When CaPdO3 (P6322) is calculated with DD-r²SCANH, the theoretical widest gap near the Fermi level is 3.718 eV and the theoretical gap between filled and empty levels is 3.718 eV.

We ran r²SCAN0 on a neutral vacancy on the lead sublattice in CuPbF$_6$ (P$\bar{1}$, No. 2) (32 atoms/cell) (remark: doubtful) and found that its theoretical widest gap near the Fermi level is 2.708 eV.

We ran vdW-DF-cx on Ge substituting for C (site 1 of 3) in B4C (Cm) (1 in 12) and found that its theoretical widest gap near the Fermi level is 2.844 eV and its theoretical gap between filled and empty levels is 2.844 eV. As measured, undoped B4C (R-3m) has a band gap of 2.09 eV (optical measurements).

We ran rVV10 on a neutral vacancy on the sulfur sublattice (site 3 of 6) in HfZrPtS$_6$ (P3m1, No. 156) (36 atoms/cell) (remark: doubtful: the cell isn't fully relaxed) and found that its theoretical widest gap near the Fermi level is 0.289 eV and its theoretical gap between filled and empty levels is 0.000 eV.